Simulation summary

otherwise H-terminated Ge(110), band of the twist of SiH2 bonded to Ge and Si (mixed with the rock of SiH3 bonded to Si; one mode per cell) at the reacting site after the step Si2H6(g) → Si2H5* + H* (at two bonded surface atoms (bare Ge and bare Ge)), lateral cell size 1.4 nm² / r2SCAN+rVV10 (remark: the product may have lower forms) / harmonic wavenumber: 700 cm-1 / harmonic wavenumber with D in place of H: 508 cm-1
amorphous mixed oxide of indium, gallium and zinc in the atomic proportions 4:2:3, In atom (bonded to 5 O; to 6 O without the defect; 2.13 Å from the defect) at an O vacancy holding one H (charge -1; as H on metal; the missing O was bonded to 1 In, 1 Ga and 2 Zn; nearest metals In at 1.4 Å, In at 2.1 Å, In at 2.1 Å, Zn at 3.0 Å and Ga at 3.4 Å) / r2SCAN (remark: such values missed their lab check, which had only other elements; a learned potential made the glass; metals trap two of the electrons, and in HSE06 such forms are almost never as stable as charge +1; the sign means little, as η is near 1) / quadrupole coupling C_Q of ¹¹⁵In: 255 MHz / field-gradient asymmetry η: 0.94
P-decorated Σ3 (111)[1-10] STGB of BCC W, at interstitial sites, 2.87 atoms nm⁻² of solute / PBEsol + Landauer transport (remark: the same calculation in r2SCAN missed its lab check on pure metals' clean boundaries; the functionals differ widely on the added resistance; may not be converged; the boundary changed form in its last relaxation) / specific resistance added to the clean boundary's: -0.010 fΩ m² / specific resistance: 1.40 fΩ m² / mean electron reflection probability: 56.6 % / Landauer conductance per area: 0.4041 ×10¹⁵ S/m²
NH2/NH-terminated a-Si3N4 after NH2 → Cl exchange at 3.4 sites/nm² (rearranged structure), reaction NH2(surface) + HCl(g) → Cl(surface) + NH3(g), lateral cell area of 1.16 nm² / rev-vdW-DF2//r2SCAN+rVV10 (remark: not checked against measurements; a rebuilt layer, which a real surface needn't reach; its edge-sharing tetrahedra may be unusually reactive; one patch of a glass that a learned potential made) / mean reaction energy (from zero up to this coverage): -0.38 eV / mean reaction energy (from 2.6 per nm² up to this coverage): -0.25 eV
Mo(C2H4)(g) dissociating to Mo(g) and C2H4(g) / B2GP-PLYP-D3(BJ)//ωB97X-D3(BJ) (remark: not checked against measurements) / bond dissociation energy at 0 K: 0.88 eV
gas-phase ion-pair formation e⁻ + Et2O → OEt⁻ + C2H5⁺ + e⁻, parent molecule: diethyl ether / r2SCAN-D4//ωB97X-D3(BJ) (remark: not checked against measurements) / thermochemical threshold energy at 0 K: 9.97 eV
clean Si(111)-2×2 with adatoms, band of the symmetric Sn-H stretch of SnH3 bonded to Si (one mode per cell) at the reacting site after the step SnH4(g) → SnH3* + H* (at an adatom and the nearest rest atom (bare Si and bare Si)), 1.5 nm² cell / r2SCAN+rVV10 (remark: not checked against measurements; this method's intensities are noisy on Si and Ge, and weak ones by twofold or more; the product may have lower forms) / infrared intensity (per cell, field normal to the surface): 46 km/mol
WOF4 + BH3 → WH(O)F3 + BH2F (gas-phase ligand exchange) / CCSD(T)//ωB97X-D3(BJ) (remark: not checked against measurements) / reaction enthalpy at 298 K: -16.2 kJ/mol